formula & case & functional & remark & bond dissociation energy at 0 K [eV] \\
\hline
gas-phase dissociation HNsBu2 → CH3CH2CH(CH3)NH + CH3CHCH2CH3 & parent molecule: di-sec-butylamine & B2GP-PLYP-D3(BJ)//ωB97X-D3(BJ) & not checked against measurements & 3.34 \\
gas-phase dissociation In(allyl)Me2 → InMe2 + allyl & - & ωB97M-V//ωB97X-D3(BJ) & not checked against measurements & 2.09 \\
the gas-phase dissociation SiMe3(SMe) → SiMe3 + SMe & - & r²SCAN-D4//ωB97X-D3(BJ) & not checked against measurements & 3.65 \\
Cl atom loss from gaseous NbCl$_5$(PH$_3$) to form NbCl$_4$(PH$_3$) & - & PBE0-D3(BJ)//ωB97X-D3(BJ) & not checked against measurements & 2.91 \\
the gas-phase dissociation Hf(NMe2)2(OMe) → Hf(NMe2)2 + OCH3 & - & B2GP-PLYP-D3(BJ)//ωB97X-D3(BJ) & not checked against measurements & 5.00 \\
gas-phase dissociation Ga(vinyl) → Ga + C2H3 & - & PBE0-D3(BJ)//ωB97X-D3(BJ) & not checked against measurements & 2.96 \\
gas-phase dissociation ZrCl3(OPh) → ZrCl2(OPh) + Cl & - & B2GP-PLYP-D3(BJ)//ωB97X-D3(BJ) & not checked against measurements & 5.03 \\
ZrF$_2$ + OH dissociation channel of the isolated ZrF$_2$(OH) molecule & - & B2GP-PLYP-D3(BJ)//ωB97X-D3(BJ) & not checked against measurements; a ground state's spin is unsure & 5.79 \\
the gas-phase dissociation SbI2 → SbI + I & - & ωB97M-V//ωB97X-D3(BJ) & not checked against measurements & 1.94 \\
the gas-phase dissociation Ta(NtBu)(NH2)2 → Ta(NH2)2 + NtBu & - & B2GP-PLYP-D3(BJ)//ωB97X-D3(BJ) & not checked against measurements & 6.27 \\
gas-phase dissociation BMeCl2 → BMeCl + Cl & - & B2GP-PLYP-D3(BJ)//ωB97X-D3(BJ) & not checked against measurements & 5.14 \\
the gas-phase dissociation Mo(NH2) → Mo + NH2 & - & r²SCAN-D4//ωB97X-D3(BJ) & not checked against measurements; a structure keeps a stray imaginary mode & 2.60 \\
H atom loss from gaseous GeH$_3$(OH) to form GeH$_2$(OH) & - & PBE0-D3(BJ)//ωB97X-D3(BJ) & not checked against measurements & 3.37 \\
gas-phase dissociation SiH2(iPr) → SiH2 + iPr & - & r²SCAN-D4//ωB97X-D3(BJ) & not checked against measurements & 2.53 \\
the gas-phase dissociation Mo(CO)3(PH3) → Mo(CO)3 + PH3 & - & B2GP-PLYP-D3(BJ)//ωB97X-D3(BJ) & not checked against measurements & 1.43 \\
BCl$_2$ + O$_2$CH dissociation channel of the isolated BCl$_2$(O$_2$CH) molecule & - & CCSD(T)//ωB97X-D3(BJ) & not checked against measurements & 5.71 \\